Task: estimate the r²SCAN result for Sr2AgAu3 (Cm).
Answer: real dielectric function ε_1(633 nm) 1.8 and imaginary part of the relative permittivity at 633 nm 15

Task: estimate the r²SCAN result for Ag₅AuSn₂ (Pbam).
Answer: real dielectric function ε_1(633 nm) -14 and imaginary part of the relative permittivity at 633 nm 11

Q: What does r²SCAN give for CoRhSb₂ (P3̄m1)?
A: The real dielectric function ε_1(633 nm) is -2.9 and the imaginary part of the relative permittivity at 633 nm is 15.

Task: estimate the r²SCAN result for Ga₃Ge₂Y₂ (C2/m).
Answer: real dielectric function ε_1(633 nm) -3.5 and imaginary part of the relative permittivity at 633 nm 30

Q: What does r²SCAN give for C14 Laves phase Li2Ca (P63/mmc)?
A: The real dielectric function ε_1(633 nm) is -9.7 and the imaginary part of the relative permittivity at 633 nm is 1.6.

Task: estimate the r²SCAN result for Au₄GeIn (C2/m).
Answer: real dielectric function ε_1(633 nm) -14 and imaginary part of the relative permittivity at 633 nm 22

Q: What does r²SCAN give for LaNiY (P2₁/m)?
A: The real dielectric function ε_1(633 nm) is -1.3 and the imaginary part of the relative permittivity at 633 nm is 18.

Q: What does r²SCAN give for Al₅Ca₅Sn (P6̄m2)?
A: The real dielectric function ε_1(633 nm) is 1.4 and the imaginary part of the relative permittivity at 633 nm is 22.

Task: estimate the r²SCAN result for LaNi3PtB (P6/mmm).
Answer: real dielectric function ε_1(633 nm) 4.1 and imaginary part of the relative permittivity at 633 nm 28

Task: estimate the r²SCAN result for AgAu₂Hf (Fm3̄m).
Answer: real dielectric function ε_1(633 nm) -7.3 and imaginary part of the relative permittivity at 633 nm 5.8

Task: estimate the r²SCAN result for Ge₂Hf₅Si₂ (Cmce).
Answer: real dielectric function ε_1(633 nm) 3.1 and imaginary part of the relative permittivity at 633 nm 17

Task: estimate the r²SCAN result for Nb₂Si₆Ta (C222).
Answer: real dielectric function ε_1(633 nm) 21 and imaginary part of the relative permittivity at 633 nm 16

Q: What does r²SCAN give for Cu₅Pt₆Sc (P2/m)?
A: The real dielectric function ε_1(633 nm) is -8.0 and the imaginary part of the relative permittivity at 633 nm is 19.

Q: What does r²SCAN give for ScHfZnGa (F-43m)?
A: The real dielectric function ε_1(633 nm) is -2.0 and the imaginary part of the relative permittivity at 633 nm is 24.

Q: What does r²SCAN give for Rh₅Zn (C2/m)?
A: The real dielectric function ε_1(633 nm) is -26 and the imaginary part of the relative permittivity at 633 nm is 25.

Q: What does r²SCAN give for NbRh₃Sn₂ (Imma)?
A: The real dielectric function ε_1(633 nm) is 6.5 and the imaginary part of the relative permittivity at 633 nm is 24.

Task: estimate the r²SCAN result for EuGe₂Ir₂ (I4/mmm).
Answer: real dielectric function ε_1(633 nm) 2.7 and imaginary part of the relative permittivity at 633 nm 14

Q: What does r²SCAN give for In₃Rh₄Y (R3̄m)?
A: The real dielectric function ε_1(633 nm) is 2.2 and the imaginary part of the relative permittivity at 633 nm is 18.

Q: What does r²SCAN give for Ce3Al (P63/mmc)?
A: The real dielectric function ε_1(633 nm) is -6.3 and the imaginary part of the relative permittivity at 633 nm is 29.

Task: estimate the r²SCAN result for Cu₂MgSc₂ (P4/mbm).
Answer: real dielectric function ε_1(633 nm) -6.0 and imaginary part of the relative permittivity at 633 nm 15

Q: What does r²SCAN give for Ca₃Ge₃Ir (Cmcm)?
A: The real dielectric function ε_1(633 nm) is 7.8 and the imaginary part of the relative permittivity at 633 nm is 19.

Task: estimate the r²SCAN result for Y2Pd4Pt2B (I4/mmm).
Answer: real dielectric function ε_1(633 nm) 4.2 and imaginary part of the relative permittivity at 633 nm 22

Q: What does r²SCAN give for Au₂Ca₃Zn₃ (Cmcm)?
A: The real dielectric function ε_1(633 nm) is -8.9 and the imaginary part of the relative permittivity at 633 nm is 12.

Q: What does r²SCAN give for LaPd₃Se₄ (Pm3̄n)?
A: The real dielectric function ε_1(633 nm) is 6.8 and the imaginary part of the relative permittivity at 633 nm is 13.